When monoclinic Sc$_{10}$Ti$_{13}$N$_{27}$ (space group C2/m) is calculated with r2SCAN, the G-modulus is 148 GPa and the Young's modulus E is 357 GPa.
We ran r2SCAN on orthorhombic dibarium silicate and found that its G-modulus is 38 GPa and its Young's modulus E is 98 GPa.
We ran r2SCAN on ZrSiO4 (space group P2/c) and found that its G-modulus is 119 GPa and its Young's modulus E is 305 GPa. In experiments on ZrSiO4 (phase not stated), the Young's modulus is 195 GPa (298 K). In experiments on ZrSiO4 (zircon, I41/amd), the shear modulus is 108.92 GPa (single crystal, 298 K, Hill average from single-crystal elastic constants, ultrasonic pulse).
We ran r2SCAN on FeRh2 (space group I4/mmm) and found that its G-modulus is 104 GPa and its Young's modulus E is 270 GPa.
We ran PBEsol on cubic PdIn (space group P2$_{1}$3) and found that its G-modulus is 39 GPa and its Young's modulus E is 106 GPa.
We ran PBEsol on HfPtGe (space group Pnma) and found that its G-modulus is 89 GPa and its Young's modulus E is 232 GPa.
When tetragonal Ca$_{2}$C (space group P4$_{2}$/mnm) is calculated with r2SCAN+rVV10, the G-modulus is 27 GPa and the Young's modulus E is 68 GPa.
We ran r2SCAN+U on hexagonal FeIn$_{2}$GaAlO$_{6}$N (space group P6$_{3}$mc) and found that its G-modulus is 80 GPa and its Young's modulus E is 211 GPa.
We ran r2SCAN on cubic Ti$_{3}$CoB (space group Pm$\bar{3}$m) and found that its G-modulus is 80 GPa and its Young's modulus E is 199 GPa.
When GeBO3 (space group Cm) is calculated with r2SCAN, the G-modulus is 10 GPa and the Young's modulus E is 27 GPa.
When cubic Mg$_{3}$SbO (space group Pm$\bar{3}$m) is calculated with r2SCAN+rVV10, the G-modulus is 22.8 GPa and the Young's modulus E is 62 GPa.
We ran r2SCAN on rhombohedral dysprosium ferrite (DyFeO$_{3}$) (space group R3c) and found that its G-modulus is 69 GPa and its Young's modulus E is 180 GPa.
When orthorhombic ScTiTa$_{2}$B$_{8}$ (space group Pmmm) is calculated with r2SCAN, the G-modulus is 251.2 GPa and the Young's modulus E is 578 GPa.
We ran r2SCAN on tetragonal Ba$_{2}$LaTc$_{2}$O$_{6}$N (space group I4/mmm) and found that its G-modulus is 68 GPa and its Young's modulus E is 178 GPa.
When monoclinic Cu$_{2}$MgCdO$_{4}$ (space group C2/m) is calculated with r2SCAN, the G-modulus is 58 GPa and the Young's modulus E is 152 GPa.
We ran r2SCAN on cubic Zr$_{4}$MnRh$_{3}$ (space group Im$\bar{3}$m) and found that its G-modulus is 52 GPa and its Young's modulus E is 143 GPa.
When monoclinic CaNb$_{18}$O$_{45}$ (space group C2/m) is calculated with r2SCAN, the G-modulus is 57 GPa and the Young's modulus E is 154 GPa.
When orthorhombic TcCo$_{2}$B (space group Cmcm) is calculated with r2SCAN, the G-modulus is 115 GPa and the Young's modulus E is 297 GPa.
When rhombohedral Tl$_{3}$HgNi$_{4}$O$_{14}$ (space group R$\bar{3}$m) is calculated with r2SCAN, the G-modulus is 97 GPa and the Young's modulus E is 251 GPa.
When rhombohedral ZrNb$_{2}$Fe$_{4}$Ni (space group R3m) is calculated with r2SCAN, the G-modulus is 71 GPa and the Young's modulus E is 185 GPa.
We ran r2SCAN+rVV10 on perovskite lanthanum rhodium oxide and found that its G-modulus is 63 GPa and its Young's modulus E is 170 GPa.
We ran r2SCAN on cubic Nb$_{8}$Fe$_{7}$CoSb$_{8}$ (space group F$\bar{4}$3m) and found that its G-modulus is 87 GPa and its Young's modulus E is 224 GPa.
When monoclinic Zn$_{2}$MoO$_{5}$ (space group C2) is calculated with r2SCAN, the G-modulus is 43 GPa and the Young's modulus E is 117 GPa.
We ran r2SCAN+U on Zn2GaMoO5 (space group P63/mmc) and found that its G-modulus is 52 GPa and its Young's modulus E is 142 GPa.
We ran r2SCAN on cubic Sc$_{3}$Rh$_{4}$TiTe$_{4}$ (space group P$\bar{4}$3m) and found that its G-modulus is 48 GPa and its Young's modulus E is 128 GPa.
When trigonal MoAgAsS (space group P3m1) is calculated with r2SCAN+rVV10, the G-modulus is 35 GPa and the Young's modulus E is 93 GPa.
We ran r2SCAN+U on NaFeGa4O8 (space group Cm) and found that its G-modulus is 73 GPa and its Young's modulus E is 193 GPa.
When hexagonal ordered Ta$_{0.5}$Nb$_{0.5}$N (space group P$\bar{6}$m2) is calculated with r2SCAN, the G-modulus is 244 GPa and the Young's modulus E is 593 GPa.
When orthorhombic neodymium orthochromite (NdCrO$_{3}$) (space group Pnma) is calculated with r2SCAN, the G-modulus is 99 GPa and the Young's modulus E is 254 GPa.
We ran PBEsol on trigonal TiMnRu$_{2}$Si$_{2}$ (space group P$\bar{3}$m1) and found that its G-modulus is 119 GPa and its Young's modulus E is 309 GPa.
We ran r2SCAN+U on rhombohedral FeAlCr$_{2}$O$_{6}$ (space group R3) and found that its G-modulus is 124 GPa and its Young's modulus E is 316 GPa.
When LaTbMgAl (space group F-43m) is calculated with r2SCAN, the G-modulus is 32 GPa and the Young's modulus E is 80 GPa.